First-principles data

Crystal & Case & Method & Remark & Result \\
\hline
gaseous cyclo[CH2CH2CH2CH2CH2] & 10 Pa partial pressure, N$_{2}$ buffer gas at 100 Pa & unimolecular rate theory on ωB97M-V//PBE0-D3(BJ) & this method missed its lab check on main-group rates; faster routes may be missing & common logarithm of the upper bound to the total one-step unimolecular thermal decomposition rate in s⁻¹ at 100 °C -38.2; common logarithm of the upper bound to the total one-step unimolecular thermal decomposition rate in s⁻¹ at 200 °C -26.3; common logarithm of the upper bound to the total one-step unimolecular thermal decomposition rate in s⁻¹ at 300 °C -18.5; common logarithm of the upper bound to the total one-step unimolecular thermal decomposition rate in s⁻¹ at 400 °C -13.0; lower bound on decomposition temperature T$_{dec}$, defined by a total one-step unimolecular rate of 0.01 s⁻¹ 760 °C \\
gaseous iPr-dad & 10 Pa in 100 Pa of N2, iPr-dad: 1,4-diisopropyl-1,4-diazabutadiene & unimolecular rate theory on ωB97M-V//PBE0-D3(BJ) & this method missed its lab check on main-group rates; faster routes may be missing & common logarithm of the upper bound to the total one-step unimolecular thermal decomposition rate in s⁻¹ at 100 °C -21.5; common logarithm of the upper bound to the total one-step unimolecular thermal decomposition rate in s⁻¹ at 200 °C -12.8; common logarithm of the upper bound to the total one-step unimolecular thermal decomposition rate in s⁻¹ at 300 °C -7.1; common logarithm of the upper bound to the total one-step unimolecular thermal decomposition rate in s⁻¹ at 400 °C -3.0; lower bound on decomposition temperature T$_{dec}$, defined by a total one-step unimolecular rate of 0.01 s⁻¹ 430 °C \\
gaseous AlClF2 & 10 Pa in 100 Pa of N2 & unimolecular rate theory on CCSD(T)//PBE0-D3(BJ) & the same calculation in ωB97M-V missed its lab check on main-group rates & common logarithm of the upper bound to the total one-step unimolecular thermal decomposition rate in s⁻¹ at 100 °C -53.2; common logarithm of the upper bound to the total one-step unimolecular thermal decomposition rate in s⁻¹ at 200 °C -39.2; common logarithm of the upper bound to the total one-step unimolecular thermal decomposition rate in s⁻¹ at 300 °C -30.2; common logarithm of the upper bound to the total one-step unimolecular thermal decomposition rate in s⁻¹ at 400 °C -23.9 \\
gaseous Ru(cymene)(tmm) & 10 Pa in 100 Pa of N2, cymene: p-cymene, tmm: trimethylenemethane & unimolecular rate theory on ωB97M-V//PBE0-D3(BJ) & this method missed its lab check on main-group rates; unsure, as CCSD(T) disagrees & common logarithm of the upper bound to the total one-step unimolecular thermal decomposition rate in s⁻¹ at 100 °C -21.1; common logarithm of the upper bound to the total one-step unimolecular thermal decomposition rate in s⁻¹ at 200 °C -12.5; common logarithm of the upper bound to the total one-step unimolecular thermal decomposition rate in s⁻¹ at 300 °C -6.8; common logarithm of the upper bound to the total one-step unimolecular thermal decomposition rate in s⁻¹ at 400 °C -2.9; lower bound on decomposition temperature T$_{dec}$, defined by a total one-step unimolecular rate of 0.01 s⁻¹ 430 °C \\
gaseous CH2NH & 10 Pa in 100 Pa of N2 & unimolecular rate theory on CCSD(T)//PBE0-D3(BJ) & the same calculation in ωB97M-V missed its lab check on main-group rates & common logarithm of the upper bound to the total one-step unimolecular thermal decomposition rate in s⁻¹ at 100 °C -38.1; common logarithm of the upper bound to the total one-step unimolecular thermal decomposition rate in s⁻¹ at 200 °C -27.4; common logarithm of the upper bound to the total one-step unimolecular thermal decomposition rate in s⁻¹ at 300 °C -20.5; common logarithm of the upper bound to the total one-step unimolecular thermal decomposition rate in s⁻¹ at 400 °C -15.6 \\
gaseous Ni(Me-amd)2 & 10 Pa in 100 Pa of N2, Me-amd: N,N'-dimethylacetamidinate & unimolecular rate theory on ωB97M-V//PBE0-D3(BJ) & this method missed its lab check on main-group rates; the fastest channel needs a change of spin, so may be far slower & common logarithm of the upper bound to the total one-step unimolecular thermal decomposition rate in s⁻¹ at 100 °C -15.3; common logarithm of the upper bound to the total one-step unimolecular thermal decomposition rate in s⁻¹ at 200 °C -7.4; common logarithm of the upper bound to the total one-step unimolecular thermal decomposition rate in s⁻¹ at 300 °C -2.3; common logarithm of the upper bound to the total one-step unimolecular thermal decomposition rate in s⁻¹ at 400 °C 1.3; lower bound on decomposition temperature T$_{dec}$, defined by a total one-step unimolecular rate of 0.01 s⁻¹ 305 °C \\
gaseous N2H4 & 10 Pa partial pressure, N$_{2}$ buffer gas at 100 Pa & unimolecular rate theory on ωB97M-V//PBE0-D3(BJ) & this method missed its lab check on main-group rates; faster routes may be missing & common logarithm of the upper bound to the total one-step unimolecular thermal decomposition rate in s⁻¹ at 100 °C -24.6; common logarithm of the upper bound to the total one-step unimolecular thermal decomposition rate in s⁻¹ at 200 °C -16.7; common logarithm of the upper bound to the total one-step unimolecular thermal decomposition rate in s⁻¹ at 300 °C -11.6; common logarithm of the upper bound to the total one-step unimolecular thermal decomposition rate in s⁻¹ at 400 °C -8.0; lower bound on decomposition temperature T$_{dec}$, defined by a total one-step unimolecular rate of 0.01 s⁻¹ 695 °C \\
gaseous CH2CHCHCO & 10 Pa partial pressure, N$_{2}$ buffer gas at 100 Pa & unimolecular rate theory on PBE0-D3(BJ) & the same calculation in ωB97M-V missed its lab check on main-group rates; faster routes may be missing; the fastest channel needs a change of spin, so may be far slower; a species has a lower, rearranged form & common logarithm of the upper bound to the total one-step unimolecular thermal decomposition rate in s⁻¹ at 100 °C -22.7; common logarithm of the upper bound to the total one-step unimolecular thermal decomposition rate in s⁻¹ at 200 °C -14.2; common logarithm of the upper bound to the total one-step unimolecular thermal decomposition rate in s⁻¹ at 300 °C -8.8; common logarithm of the upper bound to the total one-step unimolecular thermal decomposition rate in s⁻¹ at 400 °C -5.2; lower bound on decomposition temperature T$_{dec}$, defined by a total one-step unimolecular rate of 0.01 s⁻¹ 530 °C \\
gaseous WOBr & 10 Pa partial pressure, N$_{2}$ buffer gas at 100 Pa & unimolecular rate theory on ωB97M(2)//PBE0-D3(BJ) & the same calculation in ωB97M-V missed its lab check on main-group rates; spin-orbit coupling is treated only roughly; a ground state's spin is unsure & common logarithm of the upper bound to the total one-step unimolecular thermal decomposition rate in s⁻¹ at 100 °C -42.9; common logarithm of the upper bound to the total one-step unimolecular thermal decomposition rate in s⁻¹ at 200 °C -31.9; common logarithm of the upper bound to the total one-step unimolecular thermal decomposition rate in s⁻¹ at 300 °C -24.7; common logarithm of the upper bound to the total one-step unimolecular thermal decomposition rate in s⁻¹ at 400 °C -19.7 \\
gaseous Ru(CH2CHCH2)2(cod) & 10 Pa in 100 Pa of N2, cod: 1,5-cyclooctadiene & unimolecular rate theory on PBE0-D3(BJ) & the same calculation in ωB97M-V missed its lab check on main-group rates; faster routes may be missing & common logarithm of the upper bound to the total one-step unimolecular thermal decomposition rate in s⁻¹ at 100 °C -10.0; common logarithm of the upper bound to the total one-step unimolecular thermal decomposition rate in s⁻¹ at 200 °C -3.3; common logarithm of the upper bound to the total one-step unimolecular thermal decomposition rate in s⁻¹ at 300 °C 1.1; common logarithm of the upper bound to the total one-step unimolecular thermal decomposition rate in s⁻¹ at 400 °C 4.2; lower bound on decomposition temperature T$_{dec}$, defined by a total one-step unimolecular rate of 0.01 s⁻¹ 225 °C \\
gaseous Al(CH3)BrCl & 10 Pa in 100 Pa of N2 & unimolecular rate theory on PBE0-D3(BJ) & the same calculation in ωB97M-V missed its lab check on main-group rates & common logarithm of the upper bound to the total one-step unimolecular thermal decomposition rate in s⁻¹ at 100 °C -28.8; common logarithm of the upper bound to the total one-step unimolecular thermal decomposition rate in s⁻¹ at 200 °C -19.1; common logarithm of the upper bound to the total one-step unimolecular thermal decomposition rate in s⁻¹ at 300 °C -12.9; common logarithm of the upper bound to the total one-step unimolecular thermal decomposition rate in s⁻¹ at 400 °C -8.7; lower bound on decomposition temperature T$_{dec}$, defined by a total one-step unimolecular rate of 0.01 s⁻¹ 690 °C \\
gaseous WCl5 & 10 Pa partial pressure, N$_{2}$ buffer gas at 100 Pa & unimolecular rate theory on PBE0-D3(BJ) & the same calculation in ωB97M-V missed its lab check on main-group rates; spin-orbit coupling is treated only roughly & common logarithm of the upper bound to the total one-step unimolecular thermal decomposition rate in s⁻¹ at 100 °C -20.5; common logarithm of the upper bound to the total one-step unimolecular thermal decomposition rate in s⁻¹ at 200 °C -12.7; common logarithm of the upper bound to the total one-step unimolecular thermal decomposition rate in s⁻¹ at 300 °C -7.7; common logarithm of the upper bound to the total one-step unimolecular thermal decomposition rate in s⁻¹ at 400 °C -4.2; lower bound on decomposition temperature T$_{dec}$, defined by a total one-step unimolecular rate of 0.01 s⁻¹ 495 °C \\
gaseous CH3NCCH2 & 10 Pa in 100 Pa of N2 & unimolecular rate theory on ωB97M-V//PBE0-D3(BJ) & this method missed its lab check on main-group rates; faster routes may be missing & common logarithm of the upper bound to the total one-step unimolecular thermal decomposition rate in s⁻¹ at 100 °C -14.7; common logarithm of the upper bound to the total one-step unimolecular thermal decomposition rate in s⁻¹ at 200 °C -8.4; common logarithm of the upper bound to the total one-step unimolecular thermal decomposition rate in s⁻¹ at 300 °C -4.4; common logarithm of the upper bound to the total one-step unimolecular thermal decomposition rate in s⁻¹ at 400 °C -1.7; lower bound on decomposition temperature T$_{dec}$, defined by a total one-step unimolecular rate of 0.01 s⁻¹ 385 °C \\
gaseous SiF2(CH3)2 & 10 Pa in 100 Pa of N2 & unimolecular rate theory on CCSD(T)//PBE0-D3(BJ) & the same calculation in ωB97M-V missed its lab check on main-group rates; faster routes may be missing & common logarithm of the upper bound to the total one-step unimolecular thermal decomposition rate in s⁻¹ at 100 °C -38.2; common logarithm of the upper bound to the total one-step unimolecular thermal decomposition rate in s⁻¹ at 200 °C -26.2; common logarithm of the upper bound to the total one-step unimolecular thermal decomposition rate in s⁻¹ at 300 °C -18.4; common logarithm of the upper bound to the total one-step unimolecular thermal decomposition rate in s⁻¹ at 400 °C -12.9; lower bound on decomposition temperature T$_{dec}$, defined by a total one-step unimolecular rate of 0.01 s⁻¹ 760 °C \\
gaseous MoOBr3 & 10 Pa partial pressure, N$_{2}$ buffer gas at 100 Pa & unimolecular rate theory on ωB97M(2)//PBE0-D3(BJ) & the same calculation in ωB97M-V missed its lab check on main-group rates & common logarithm of the upper bound to the total one-step unimolecular thermal decomposition rate in s⁻¹ at 100 °C -21.8; common logarithm of the upper bound to the total one-step unimolecular thermal decomposition rate in s⁻¹ at 200 °C -14.1; common logarithm of the upper bound to the total one-step unimolecular thermal decomposition rate in s⁻¹ at 300 °C -9.4; common logarithm of the upper bound to the total one-step unimolecular thermal decomposition rate in s⁻¹ at 400 °C -6.1; lower bound on decomposition temperature T$_{dec}$, defined by a total one-step unimolecular rate of 0.01 s⁻¹ 600 °C \\
gaseous Cu(P(CH3)3)(acac) & 10 Pa in 100 Pa of N2, acac: acetylacetonate & unimolecular rate theory on PBE0-D3(BJ) & the same calculation in ωB97M-V missed its lab check on main-group rates & common logarithm of the upper bound to the total one-step unimolecular thermal decomposition rate in s⁻¹ at 100 °C -7.3; common logarithm of the upper bound to the total one-step unimolecular thermal decomposition rate in s⁻¹ at 200 °C -2.0; common logarithm of the upper bound to the total one-step unimolecular thermal decomposition rate in s⁻¹ at 300 °C 1.4; common logarithm of the upper bound to the total one-step unimolecular thermal decomposition rate in s⁻¹ at 400 °C 3.9; lower bound on decomposition temperature T$_{dec}$, defined by a total one-step unimolecular rate of 0.01 s⁻¹ 200 °C \\
gaseous MoOF4 & 10 Pa in 100 Pa of N2 & unimolecular rate theory on PBE0-D3(BJ) & the same calculation in ωB97M-V missed its lab check on main-group rates & common logarithm of the upper bound to the total one-step unimolecular thermal decomposition rate in s⁻¹ at 100 °C -39.7; common logarithm of the upper bound to the total one-step unimolecular thermal decomposition rate in s⁻¹ at 200 °C -27.4; common logarithm of the upper bound to the total one-step unimolecular thermal decomposition rate in s⁻¹ at 300 °C -19.6; common logarithm of the upper bound to the total one-step unimolecular thermal decomposition rate in s⁻¹ at 400 °C -14.3 \\
gaseous NbCl4 & 10 Pa partial pressure, N$_{2}$ buffer gas at 100 Pa & unimolecular rate theory on CCSD(T)//PBE0-D3(BJ) & the same calculation in ωB97M-V missed its lab check on main-group rates & common logarithm of the upper bound to the total one-step unimolecular thermal decomposition rate in s⁻¹ at 100 °C -37.8; common logarithm of the upper bound to the total one-step unimolecular thermal decomposition rate in s⁻¹ at 200 °C -26.4; common logarithm of the upper bound to the total one-step unimolecular thermal decomposition rate in s⁻¹ at 300 °C -19.1; common logarithm of the upper bound to the total one-step unimolecular thermal decomposition rate in s⁻¹ at 400 °C -14.2 \\
gaseous MeCpH & 10 Pa in 100 Pa of N2, MeCpH: 1-methylcyclopentadiene & unimolecular rate theory on ωB97M(2)//PBE0-D3(BJ) & the same calculation in ωB97M-V missed its lab check on main-group rates; faster routes may be missing & common logarithm of the upper bound to the total one-step unimolecular thermal decomposition rate in s⁻¹ at 100 °C -30.4; common logarithm of the upper bound to the total one-step unimolecular thermal decomposition rate in s⁻¹ at 200 °C -20.4; common logarithm of the upper bound to the total one-step unimolecular thermal decomposition rate in s⁻¹ at 300 °C -13.8; common logarithm of the upper bound to the total one-step unimolecular thermal decomposition rate in s⁻¹ at 400 °C -9.2; lower bound on decomposition temperature T$_{dec}$, defined by a total one-step unimolecular rate of 0.01 s⁻¹ 650 °C \\
gaseous BH2OC(CF3)(CHC(CF3)(O)) & 10 Pa in 100 Pa of N2 & unimolecular rate theory on CCSD(T)//PBE0-D3(BJ) & the same calculation in ωB97M-V missed its lab check on main-group rates; faster routes may be missing & common logarithm of the upper bound to the total one-step unimolecular thermal decomposition rate in s⁻¹ at 100 °C -9.7; common logarithm of the upper bound to the total one-step unimolecular thermal decomposition rate in s⁻¹ at 200 °C -4.3; common logarithm of the upper bound to the total one-step unimolecular thermal decomposition rate in s⁻¹ at 300 °C -0.7; common logarithm of the upper bound to the total one-step unimolecular thermal decomposition rate in s⁻¹ at 400 °C 1.8; lower bound on decomposition temperature T$_{dec}$, defined by a total one-step unimolecular rate of 0.01 s⁻¹ 260 °C \\
gaseous PhEt & 10 Pa in 100 Pa of N2, PhEt: ethylbenzene & unimolecular rate theory on ωB97M(2)//PBE0-D3(BJ) & the same calculation in ωB97M-V missed its lab check on main-group rates; faster routes may be missing & common logarithm of the upper bound to the total one-step unimolecular thermal decomposition rate in s⁻¹ at 100 °C -28.3; common logarithm of the upper bound to the total one-step unimolecular thermal decomposition rate in s⁻¹ at 200 °C -18.4; common logarithm of the upper bound to the total one-step unimolecular thermal decomposition rate in s⁻¹ at 300 °C -11.9; common logarithm of the upper bound to the total one-step unimolecular thermal decomposition rate in s⁻¹ at 400 °C -7.3; lower bound on decomposition temperature T$_{dec}$, defined by a total one-step unimolecular rate of 0.01 s⁻¹ 570 °C \\
gaseous CH3CHCHN(CH3)CH3 & 10 Pa partial pressure, N$_{2}$ buffer gas at 100 Pa & unimolecular rate theory on ωB97M-V//PBE0-D3(BJ) & this method missed its lab check on main-group rates; faster routes may be missing & common logarithm of the upper bound to the total one-step unimolecular thermal decomposition rate in s⁻¹ at 100 °C -19.7; common logarithm of the upper bound to the total one-step unimolecular thermal decomposition rate in s⁻¹ at 200 °C -11.6; common logarithm of the upper bound to the total one-step unimolecular thermal decomposition rate in s⁻¹ at 300 °C -6.3; common logarithm of the upper bound to the total one-step unimolecular thermal decomposition rate in s⁻¹ at 400 °C -2.5; lower bound on decomposition temperature T$_{dec}$, defined by a total one-step unimolecular rate of 0.01 s⁻¹ 420 °C \\
gaseous MoO2 & 10 Pa partial pressure, N$_{2}$ buffer gas at 100 Pa & unimolecular rate theory on ωB97M-V//PBE0-D3(BJ) & this method missed its lab check on main-group rates & common logarithm of the upper bound to the total one-step unimolecular thermal decomposition rate in s⁻¹ at 100 °C -75.3; common logarithm of the upper bound to the total one-step unimolecular thermal decomposition rate in s⁻¹ at 200 °C -57.3; common logarithm of the upper bound to the total one-step unimolecular thermal decomposition rate in s⁻¹ at 300 °C -45.7; common logarithm of the upper bound to the total one-step unimolecular thermal decomposition rate in s⁻¹ at 400 °C -37.5 \\
gaseous TiBr3 & 10 Pa partial pressure, N$_{2}$ buffer gas at 100 Pa & unimolecular rate theory on r2SCAN-D4//PBE0-D3(BJ) & the same calculation in ωB97M-V missed its lab check on main-group rates & common logarithm of the upper bound to the total one-step unimolecular thermal decomposition rate in s⁻¹ at 100 °C -39.1; common logarithm of the upper bound to the total one-step unimolecular thermal decomposition rate in s⁻¹ at 200 °C -28.2; common logarithm of the upper bound to the total one-step unimolecular thermal decomposition rate in s⁻¹ at 300 °C -21.1; common logarithm of the upper bound to the total one-step unimolecular thermal decomposition rate in s⁻¹ at 400 °C -16.3 \\